First-principles data

Task: estimate the DFT-LDA result for TaN2F4 (P-1) (+3% uniaxial strain along [001], other dimensions held).
Answer: computed band gap E_g 0.0 eV

Q: What does HSE06 hybrid DFT give for TiGaB (P-6m2) (-0.5% biaxial strain in the (0001) plane)?
A: The computed band gap E_g is 0.0 eV.

Task: estimate the HSE06+D3(BJ) result for ZnGa2SiO6 (P-3m1).
Answer: computed band gap E_g 2.5 eV

Q: What does HSE06 hybrid DFT give for SrCa2Zn (P4/mmm)?
A: The computed band gap E_g is 0.0 eV.

Task: estimate the DFT-LDA result for orthorhombic KNbO3 (Amm2) ((001)-plane biaxial strain: +2.4%, cell clamped out of plane).
Answer: computed band gap E_g 2.1 eV

Q: What does HSE06 hybrid DFT give for tetragonal CuAl3P2Se2 (P-4m2)?
A: The computed band gap E_g is 1.9 eV.

Task: estimate the r2SCAN meta-GGA result for hexagonal Nd2AuZnSi2 (P-6m2) (under 4 GPa).
Answer: computed band gap E_g 0.0 eV

Task: estimate the HSE06 hybrid DFT result for Mg2Cd3SSe4 (R3m).
Answer: computed band gap E_g 2.0 eV